According to HSE06 with spin-orbit coupling, LiAlS2 (space group Pna21) has a computed electronic band gap of 5.32 eV. At the PBE level, BaMgTe₂ (space group Pnma) shows a V/N of 37.4 Å^3/atom. According to r2SCAN, YNbN₂ (space group P6₃/mmc) has a computed electronic band gap of 0.07 eV. According to r²SCAN+rVV10, CsGdZnSe₃ (space group Cmcm) has an elastic shear modulus of 18 GPa and a modulus of elasticity in tension of 45 GPa. According to r2SCAN, GdMgBC2 (space group C2/m) has a ΔHf of -0.33 eV atom⁻¹. According to r2SCAN, TiMn₂ Laves phase has a density of 6.16 g/cm³, an energy above the convex hull of competing phases of -46 meV/atom, a cohesive energy of 3.85 eV atom⁻¹ and a N(EF) of 0.56 per eV per atom. According to r²SCAN+rVV10, ordered CuTe₀.₅S₁.₅ (space group Cm) has a density of 5.01 g/cm³, an energy above the convex hull of competing phases of 53 meV/atom and a cohesive energy of 3.48 eV atom⁻¹. At the r2SCAN level, yttrium oxysulfate (space group C2/c) shows a computed electronic band gap of 5.87 eV.